{"formula": "wurtzite-type Al₀.₆₇Sc₀.₃₃N(0001) capacitor with Ti-terminated TiN(111) electrodes at zero bias", "case": "8 cation planes thick, ordered alloy with zigzag chains of the rarer cation, rock-salt TiN strained to fit the film, abrupt single-domain model, with 1 N removed and 1 O added for each outermost cation at its top interface, polarized away from the top interface", "xc": "PBEsol with a finer k-mesh on r2SCAN+rVV10 geometries", "remark": "not checked against measurements; the electrode is strained by up to 5.6%; includes any change in the interface's reconstruction", "energy of replacing N at the stoichiometric interface, relative to N₂ and O₂ at 0 K, uncorrected [eV per N replaced]": -1.80}